{"formula": "Ga2NAs", "sg": "R3m", "case": "at 12 GPa", "xc": "HSE", "calculated E_gap [eV]": 0.0}
{"formula": "Ag2Bi2SeSF4", "sg": "Amm2", "xc": "evGW@r2SCAN", "calculated E_gap [eV]": 3.8}
{"formula": "CoNiGe2", "sg": "Pmc21", "xc": "GGA-PBEsol", "calculated E_gap [eV]": 0.0}
{"formula": "Cs4Ag2PAs", "sg": "Amm2", "xc": "HSE", "calculated E_gap [eV]": 1.6}
{"formula": "HfZrSnS6", "sg": "R3", "case": "in the HfTiSnS6 lattice", "xc": "HSE06+D3(BJ)", "calculated E_gap [eV]": 1.2}
{"formula": "L10 VRh", "xc": "AM05", "calculated E_gap [eV]": 0.0}
{"formula": "Rb5AuI4", "sg": "I4/mmm", "xc": "HSE", "calculated E_gap [eV]": 3.5}
{"formula": "BiSbAlS4Br", "sg": "Cm", "case": "biaxial ε_∥ = -1.6%, (001) plane", "xc": "HSE06+D3(BJ)", "calculated E_gap [eV]": 2.1}
{"formula": "MgPb2HgTe4", "sg": "Pm", "case": "on the lattice of MgCd2HgTe4", "xc": "HSE", "calculated E_gap [eV]": 0.0}
{"formula": "ordered MgS0.5Se0.25Te0.25", "sg": "P4mm", "xc": "DD-RSH-CAM", "calculated E_gap [eV]": 2.2}
{"formula": "InO", "sg": "I4/mmm", "xc": "PBEsol+D3", "calculated E_gap [eV]": 0.7}
{"formula": "MgCd2S3", "sg": "P3m1", "case": "+3.6% biaxial strain in (0001), no Poisson relaxation", "xc": "HSE06@PBE", "calculated E_gap [eV]": 2.4}
{"formula": "In4Al2NAs5", "sg": "Pm", "case": "in the In4Al2NP5 lattice", "xc": "HISS", "calculated E_gap [eV]": 0.2}
{"formula": "BeCdO2", "sg": "Pmc21", "xc": "N12", "calculated E_gap [eV]": 1.4}
{"formula": "ordered In0.2Ga0.4Al0.4Sb", "sg": "Imm2", "xc": "PBE0", "calculated E_gap [eV]": 1.6}
{"formula": "ordered NbW0.5Mo0.5", "sg": "Cmm2", "xc": "HISS", "calculated E_gap [eV]": 0.0}